| crystal | symmetry | method | remark | energy difference ΔE with respect to the C2/c phase [meV atom⁻¹] |
|---|---|---|---|---|
| Se | R-3 | LDA | doubtful: it includes the strain energy of another functional's geometry | -89.08 |
| SrO2 | Immm, orthorhombic | MACE-MPA-0 (machine-learned potential) | - | -6.96 |
| Mg2TaN3 | Cmc21 | PBEsol | - | 62.42 |
| GaCsTe2 | P-1, triclinic | PET-OMAD-S (machine-learned potential) | - | 0.000 |
| M'-TaLuO4 | - | TPSS | doubtful: it includes the strain energy of another functional's geometry | -4.14 |